DFT results

At the DFT-LDA level, the (10-10) surface of Ta2NbC3 in P-3m1 (8.2 Å film) (remark: doubtful: it includes the strain energy of another functional's geometry) shows a specific surface energy of 3.8 J m⁻².
According to SevenNet-0 (machine-learned potential), the (11-20) surface of hexagonal La2O3 in P-3m1 (7.8 Å film) has a specific surface energy of 0.9 J m⁻².
According to DFT (PBEsol), the Ag2CuSn (100) surface in P21/m, monoclinic (thickness t = 14.6 Å) has a specific surface energy of 0.8 J m⁻².
According to SevenNet-0 (machine-learned potential), the Au2InSnBi2 (11-20) surface in R3m, rhombohedral (thickness t = 9.4 Å) has a specific surface energy of 0.2 J m⁻².
According to DFT (PBE), the wurtzite BN (10-10) surface (thickness t = 4.4 Å) has a specific surface energy of -0.4 J m⁻².
According to DFT (r2SCAN), the (11-20) surface of In2Ga3As5 in R3m (8.3 Å film) (remark: doubtful: it includes the strain energy of another functional's geometry) has a specific surface energy of 0.6 J m⁻².
According to DFT (PBE), the SbPbAsO6 (11-20) surface in P312, trigonal (thickness t = 10.4 Å) has a specific surface energy of 0.7 J m⁻².
According to PET-OMat-S (machine-learned potential), the beta-LiAsSe2 (010) surface (thickness t = 10.8 Å) has a specific surface energy of 0.1 J m⁻².
At the MACE-MPA-0 (machine-learned potential) level, the RuIrCo3 (110) surface in I4mm, tetragonal (thickness t = 7.4 Å) shows a specific surface energy of 2.5 J m⁻².
According to PET-MAD-S 1.6 (machine-learned potential), the MgLu (11-20) surface in P-6m2, hexagonal (thickness t = 9.8 Å) has a specific surface energy of 1.0 J m⁻².
According to SevenNet-l3i5 (machine-learned potential), the Sr2TiNbO6 (100) surface in I4/m, tetragonal (thickness t = 5.6 Å) has a specific surface energy of 0.8 J m⁻².
According to DFT (PBEsol), the RuCoAl2 (110) surface in P4/mmm, tetragonal (thickness t = 10.3 Å) has a specific surface energy of 2.5 J m⁻².
At the PET-OMat-S (machine-learned potential) level, the BeGeAs2 (11-20) surface in R3m, rhombohedral (thickness t = 9.7 Å) shows a specific surface energy of 0.7 J m⁻².
At the DFT (PBEsol) level, the (110) surface of δ′-Ti2N in I41/amd (4.4 Å film) shows a specific surface energy of 3.0 J m⁻².
At the DFT (PBEsol) level, the (001) face of karrooite (MgTi2O5) in Cmcm, orthorhombic (thickness t = 15.0 Å) shows a specific surface energy of 1.3 J m⁻².
According to DFT (PBEsol), the CoAg2Cu (010) surface in C2/m, monoclinic (thickness t = 5.4 Å) has a specific surface energy of 1.4 J m⁻².
At the DFT (PBEsol) level, the Lu2Pd2Pb (100) surface in P4/mbm, tetragonal (thickness t = 11.5 Å) shows a specific surface energy of 1.3 J m⁻².
At the MACE-MPA-0 (machine-learned potential) level, the ordered Sn0.5Ge0.5O2 (001) surface in P2/c, monoclinic (thickness t = 10.1 Å) shows a specific surface energy of 1.3 J m⁻².
At the DFT-LDA level, the RuWO5 (010) surface in Amm2, orthorhombic (thickness t = 9.8 Å) (remark: doubtful: it includes the strain energy of another functional's geometry) shows a specific surface energy of 1.2 J m⁻².
According to revTPSS, the (010) surface of HfZrO4 in Pc (5.2 Å film) (remark: doubtful: it includes the strain energy of another functional's geometry) has a specific surface energy of 1.3 J m⁻².
According to SevenNet-l3i5 (machine-learned potential), the (10-10) surface of ScHf5 in P-62m (14.3 Å film) has a specific surface energy of 1.5 J m⁻².
According to PET-OMat-S (machine-learned potential), the HfSnO4 (010) surface in Cmmm, orthorhombic (thickness t = 6.8 Å) has a specific surface energy of 0.9 J m⁻².
At the vdW-DF-C09 level, the ordered Hf0.5Zr0.5Si2 (100) surface in Pmma, orthorhombic (thickness t = 3.7 Å) (remark: doubtful: it includes the strain energy of another functional's geometry) shows a specific surface energy of 2.0 J m⁻².
At the DFT-LDA level, the Au3Bi (001) surface in Pmmn, orthorhombic (thickness t = 12.3 Å) (remark: doubtful: it includes the strain energy of another functional's geometry) shows a specific surface energy of 0.6 J m⁻².
At the DFT (PBEsol) level, the (010) surface of Ga4PAs3 in Cm (10.1 Å film) shows a specific surface energy of 0.7 J m⁻².
According to AM05, the ordered Ta0.5Nb0.5 (010) surface in Cmme, orthorhombic (thickness t = 7.0 Å) has a specific surface energy of 2.6 J m⁻².
At the MACE-MPA-0 (machine-learned potential) level, the ZnWO4 (001) surface in P2/c, monoclinic (thickness t = 10.0 Å) shows a specific surface energy of 0.9 J m⁻².
At the PET-OMAD-S (machine-learned potential) level, the CuH (10-10) surface in P63mc, hexagonal (thickness t = 4.9 Å) shows a specific surface energy of 0.5 J m⁻².
According to PET-OMAD-S (machine-learned potential), the FeTeSe (100) surface in Pmn21, orthorhombic (thickness t = 3.8 Å) has a specific surface energy of 0.9 J m⁻².
At the DFT (PBEsol) level, the PdAuSn8 (010) surface in C222, orthorhombic (thickness t = 17.4 Å) shows a specific surface energy of 0.5 J m⁻².
At the PET-OMat-S (machine-learned potential) level, the TiNbGe4 (110) surface in F222, orthorhombic (thickness t = 8.6 Å) shows a specific surface energy of 1.7 J m⁻².
According to DFT (r2SCAN), the Ta2O5 (010) surface in Cmmm, orthorhombic (thickness t = 19.7 Å) (remark: doubtful: it includes the strain energy of another functional's geometry) has a specific surface energy of 0.8 J m⁻².